Calculations on ZnAl<sub>4</sub>As<sub>4</sub>S (R3m) (under biaxial strain of +1.6% in the (0001) plane) with AM05 yield a computed bandgap energy of 1.34 eV.

With hybrid DFT (HSE06), we obtain for ScRhCoCd (Imm2) a computed bandgap energy of 0.00 eV.

With HSEsol+SOC, we obtain for La2TaNb3Ir4 (C222) a computed bandgap energy of 0.00 eV.

Calculations on Mg<sub>3</sub>NiO<sub>4</sub> (Pm-3m) with r²SCAN+rVV10 yield a computed bandgap energy of 2.82 eV.

With DFT (LDA), we obtain for ordered In<sub>0.25</sub>Ga<sub>0.5</sub>Al<sub>0.25</sub>Sb (P-42m) (under biaxial strain of +2% in the (001) plane) a computed bandgap energy of 0.00 eV.

Calculations on BaSrCa4P4 (C2/m) with DFT (r2SCAN) yield a computed bandgap energy of 1.90 eV.

With r²SCAN+SOC, we obtain for MoPt<sub>2</sub> (Immm) (+1.6% biaxial strain parallel to (100), zero out-of-plane strain) a computed bandgap energy of 0.00 eV.

Calculations on RuCo<sub>2</sub>Si<sub>3</sub> (P4/mmm) with DFT-PBEsol yield a computed bandgap energy of 0.00 eV.

Calculations on ordered Sn<sub>0.125</sub>Ge<sub>0.125</sub>Si<sub>0.75</sub> (Pm) with LC-ωPBE yield a computed bandgap energy of 4.67 eV.

With DFT (r2SCAN), we obtain for Mg<sub>7</sub>S<sub>2</sub>Se<sub>3</sub>Te<sub>2</sub> (R3m) (under biaxial strain of +2% in the (0001) plane) a computed bandgap energy of 2.10 eV.

Calculations on Tl<sub>2</sub>ZrCl<sub>4</sub>IBr (Cm) (under biaxial strain of +4.5% in the (001) plane) with hybrid DFT (HSE06) yield a computed bandgap energy of 3.41 eV.

With hybrid DFT (HSE06), we obtain for Sc<sub>3</sub>In<sub>2</sub>GaN<sub>6</sub> (P-3m1) a computed bandgap energy of 2.97 eV.

Calculations on ordered Zn<sub>0.5</sub>Cd<sub>0.25</sub>Hg<sub>0.25</sub>S<sub>0.75</sub>Se<sub>0.25</sub> (Amm2) (under biaxial strain of +1.5% in the (100) plane) with ωB97X yield a computed bandgap energy of 5.87 eV.

With hybrid DFT (HSE06), we obtain for TiSi5C6 (P3m1) a computed bandgap energy of 1.71 eV.

With TM, we obtain for In4GaAs2Sb3 (R3m) a computed bandgap energy of 0.00 eV.

With HISS, we obtain for tetragonal lead(II) titanate (under biaxial strain of +1% in the (100) plane) a computed bandgap energy of 3.67 eV.

Calculations on V<sub>2</sub>W<sub>3</sub>CN<sub>4</sub> (P3m1) with DFT (r2SCAN) yield a computed bandgap energy of 0.00 eV.

Calculations on Ca<sub>2</sub>Au<sub>4</sub>ZnGaIn<sub>2</sub> (C222) (at the lattice parameters of Ba<sub>2</sub>Au<sub>4</sub>ZnGaIn<sub>2</sub>) with DFT-PBEsol yield a computed bandgap energy of 0.00 eV.

Calculations on GaClBr2 (P1) with DD-RSH-CAM+SOC yield a computed bandgap energy of 5.04 eV.

With DFT (LDA), we obtain for BaTeSeS (Pmm2) a computed bandgap energy of 0.00 eV.

Calculations on monoclinic aluminum orthoniobate with DFT-PBEsol yield a computed bandgap energy of 3.55 eV.

With hybrid DFT (HSE06), we obtain for ordered Ge<sub>0.75</sub>Si<sub>0.25</sub> (R3m) (under biaxial strain of +1% in the (0001) plane) a computed bandgap energy of 0.87 eV.

Calculations on LaScF<sub>6</sub> (Fm-3m) (at the lattice parameters of LaGaF<sub>6</sub>) with DD-r²SCANH yield a computed bandgap energy of 12.71 eV.

With hybrid DFT (HSE06), we obtain for L12 HfPt<sub>3</sub> (Pm-3m) (under biaxial strain of -1.5% in the (001) plane) a computed bandgap energy of 0.00 eV.